trigonal ordered Al0.25Ga0.75P [P3m1] (+3.6% shear deformation between [0001] and [1-100]) was studied in r2SCAN, where its E(ε) − E(0) equals 3.682 meV atom⁻¹ and its σ_shear equals 1.608 GPa.